Calculated properties

compound & symmetry & case & theory & remark & result \\
\hline
BaCuScTeSe$_{2}$ & Cmcm, no. 63 & hole transport & HSE06 + SOC & - & absolute Seebeck coefficient S(T = 600 K) at doping level N = 1e+18 cm⁻³ 502 μV/K; absolute Seebeck coefficient S(T = 600 K) at doping level N = 1e+19 cm⁻³ 307 μV/K; absolute Seebeck coefficient S(T = 600 K) at doping level N = 1e+20 cm⁻³ 138 μV/K; absolute Seebeck coefficient S(T = 600 K) at doping level N = 1e+21 cm⁻³ 46 μV/K \\
Ba4ZrTi3O12 & R-3m & holes & r²SCAN + SOC & - & absolute Seebeck coefficient S(T = 600 K) at doping level N = 1e+18 cm⁻³ 735 μV/K; absolute Seebeck coefficient S(T = 600 K) at doping level N = 1e+19 cm⁻³ 537 μV/K; absolute Seebeck coefficient S(T = 600 K) at doping level N = 1e+20 cm⁻³ 340 μV/K; absolute Seebeck coefficient S(T = 600 K) at doping level N = 1e+21 cm⁻³ 163 μV/K \\
TaMnFeGe & F-43m & holes & HSE06 + SOC & - & absolute Seebeck coefficient S(T = 600 K) at doping level N = 1e+18 cm⁻³ 593 μV/K; absolute Seebeck coefficient S(T = 600 K) at doping level N = 1e+19 cm⁻³ 399 μV/K; absolute Seebeck coefficient S(T = 600 K) at doping level N = 1e+20 cm⁻³ 232 μV/K; absolute Seebeck coefficient S(T = 600 K) at doping level N = 1e+21 cm⁻³ 102 μV/K \\
ordered BeSn$_{0.5}$Si$_{0.5}$P$_{2}$ & I$\bar{4}$, no. 82 & conduction electrons & r²SCAN + SOC & - & absolute Seebeck coefficient S(T = 600 K) at doping level N = 1e+18 cm⁻³ -484 μV/K; absolute Seebeck coefficient S(T = 600 K) at doping level N = 1e+19 cm⁻³ -292 μV/K; absolute Seebeck coefficient S(T = 600 K) at doping level N = 1e+20 cm⁻³ -146 μV/K; absolute Seebeck coefficient S(T = 600 K) at doping level N = 1e+21 cm⁻³ -82 μV/K \\
BaAuSeF & Cmme, no. 67 & conduction electrons & HSE06 + SOC & - & absolute Seebeck coefficient S(T = 600 K) at doping level N = 1e+18 cm⁻³ -548 μV/K; absolute Seebeck coefficient S(T = 600 K) at doping level N = 1e+19 cm⁻³ -352 μV/K; absolute Seebeck coefficient S(T = 600 K) at doping level N = 1e+20 cm⁻³ -176 μV/K; absolute Seebeck coefficient S(T = 600 K) at doping level N = 1e+21 cm⁻³ -59 μV/K \\
Ti$_{2}$Ni$_{2}$AlSb & I$\bar{4}$2d, no. 122 & conduction electrons & r²SCAN + SOC & The undoped crystal's own electrons and holes change the coefficient by 10 μV/K or more up to 10¹⁸ per cm³ at 600 K and up to 10¹⁹ at 900 K, and the second set's often at heavier doping and lower temperature too. Those values hang on the gap, and on giving electrons and holes the same relaxation time. HSE06 gives these bands a gap of 0.79 eV & absolute Seebeck coefficient S(T = 600 K) at doping level N = 1e+18 cm⁻³ -508 μV/K; absolute Seebeck coefficient S(T = 600 K) at doping level N = 1e+19 cm⁻³ -484 μV/K; absolute Seebeck coefficient S(T = 600 K) at doping level N = 1e+20 cm⁻³ -292 μV/K; absolute Seebeck coefficient S(T = 600 K) at doping level N = 1e+21 cm⁻³ -118 μV/K \\
Tl2Hg2PdCl8 & C2/m & holes & HSE06 + SOC & - & absolute Seebeck coefficient S(T = 600 K) at doping level N = 1e+18 cm⁻³ 669 μV/K; absolute Seebeck coefficient S(T = 600 K) at doping level N = 1e+19 cm⁻³ 471 μV/K; absolute Seebeck coefficient S(T = 600 K) at doping level N = 1e+20 cm⁻³ 272 μV/K; absolute Seebeck coefficient S(T = 600 K) at doping level N = 1e+21 cm⁻³ 81 μV/K \\
mercuric bromide & P$\bar{3}$m1, no. 164 & conduction electrons & HSE06 + SOC & - & absolute Seebeck coefficient S(T = 600 K) at doping level N = 1e+18 cm⁻³ -411 μV/K; absolute Seebeck coefficient S(T = 600 K) at doping level N = 1e+19 cm⁻³ -220 μV/K; absolute Seebeck coefficient S(T = 600 K) at doping level N = 1e+20 cm⁻³ -75 μV/K \\
SrCuScS$_{3}$ & Cmcm, no. 63 & hole transport & r²SCAN + SOC & The undoped crystal's own electrons and holes change the coefficient by 10 μV/K or more up to 10¹⁸ per cm³ at 900 K, and the second set's often at heavier doping and lower temperature too. Those values hang on the gap, and on giving electrons and holes the same relaxation time. r2SCAN usually makes a gap too narrow. HSE06 gives these bands a gap of 1.88 eV & absolute Seebeck coefficient S(T = 600 K) at doping level N = 1e+18 cm⁻³ 624 μV/K; absolute Seebeck coefficient S(T = 600 K) at doping level N = 1e+19 cm⁻³ 428 μV/K; absolute Seebeck coefficient S(T = 600 K) at doping level N = 1e+20 cm⁻³ 244 μV/K; absolute Seebeck coefficient S(T = 600 K) at doping level N = 1e+21 cm⁻³ 105 μV/K \\
PbS & Cmcm & holes & r²SCAN + SOC & The undoped crystal's own electrons and holes change the coefficient by 10 μV/K or more up to 10¹⁸ per cm³ at 900 K, and the second set's often at heavier doping and lower temperature too. Those values hang on the gap, and on giving electrons and holes the same relaxation time. r2SCAN usually makes a gap too narrow. HSE06 gives these bands a gap of 1.29 eV & absolute Seebeck coefficient S(T = 600 K) at doping level N = 1e+18 cm⁻³ 582 μV/K; absolute Seebeck coefficient S(T = 600 K) at doping level N = 1e+19 cm⁻³ 386 μV/K; absolute Seebeck coefficient S(T = 600 K) at doping level N = 1e+20 cm⁻³ 206 μV/K; absolute Seebeck coefficient S(T = 600 K) at doping level N = 1e+21 cm⁻³ 80 μV/K \\
potassium hexafluoroaluminate & Fm$\bar{3}$m, no. 225 & hole transport & r²SCAN + SOC & The holes are so heavy that they may hop rather than move in bands, which the calculation assumes & absolute Seebeck coefficient S(T = 600 K) at doping level N = 1e+18 cm⁻³ 894 μV/K; absolute Seebeck coefficient S(T = 600 K) at doping level N = 1e+19 cm⁻³ 696 μV/K; absolute Seebeck coefficient S(T = 600 K) at doping level N = 1e+20 cm⁻³ 497 μV/K; absolute Seebeck coefficient S(T = 600 K) at doping level N = 1e+21 cm⁻³ 298 μV/K \\
C$_{9}$H$_{7}$NaO$_{7}$ & P$\bar{1}$, no. 2 & hole transport & r²SCAN + SOC & - & absolute Seebeck coefficient S(T = 600 K) at doping level N = 1e+18 cm⁻³ 718 μV/K; absolute Seebeck coefficient S(T = 600 K) at doping level N = 1e+19 cm⁻³ 520 μV/K; absolute Seebeck coefficient S(T = 600 K) at doping level N = 1e+20 cm⁻³ 320 μV/K; absolute Seebeck coefficient S(T = 600 K) at doping level N = 1e+21 cm⁻³ 115 μV/K \\
La$_{4}$YN$_{5}$ & I4, no. 79 & conduction electrons & HSE06 + SOC & - & absolute Seebeck coefficient S(T = 600 K) at doping level N = 1e+18 cm⁻³ -459 μV/K; absolute Seebeck coefficient S(T = 600 K) at doping level N = 1e+19 cm⁻³ -265 μV/K; absolute Seebeck coefficient S(T = 600 K) at doping level N = 1e+20 cm⁻³ -101 μV/K \\
Y$_{2}$MoSiO$_{8}$ & I$\bar{4}$, no. 82 & hole transport & r²SCAN + SOC & The holes are so heavy that they may hop rather than move in bands, which the calculation assumes & absolute Seebeck coefficient S(T = 600 K) at doping level N = 1e+18 cm⁻³ 866 μV/K; absolute Seebeck coefficient S(T = 600 K) at doping level N = 1e+19 cm⁻³ 667 μV/K; absolute Seebeck coefficient S(T = 600 K) at doping level N = 1e+20 cm⁻³ 469 μV/K; absolute Seebeck coefficient S(T = 600 K) at doping level N = 1e+21 cm⁻³ 270 μV/K \\
MgZnO2 & R-3m & holes & HSE06 + SOC & - & absolute Seebeck coefficient S(T = 600 K) at doping level N = 1e+18 cm⁻³ 847 μV/K; absolute Seebeck coefficient S(T = 600 K) at doping level N = 1e+19 cm⁻³ 649 μV/K; absolute Seebeck coefficient S(T = 600 K) at doping level N = 1e+20 cm⁻³ 453 μV/K; absolute Seebeck coefficient S(T = 600 K) at doping level N = 1e+21 cm⁻³ 269 μV/K \\
Y$_{2}$VO$_{4}$(PO$_{4}$) & I$\bar{4}$m2, no. 119 & conduction electrons & HSE06 + SOC & - & absolute Seebeck coefficient S(T = 600 K) at doping level N = 1e+18 cm⁻³ -656 μV/K; absolute Seebeck coefficient S(T = 600 K) at doping level N = 1e+19 cm⁻³ -458 μV/K; absolute Seebeck coefficient S(T = 600 K) at doping level N = 1e+20 cm⁻³ -264 μV/K; absolute Seebeck coefficient S(T = 600 K) at doping level N = 1e+21 cm⁻³ -97 μV/K \\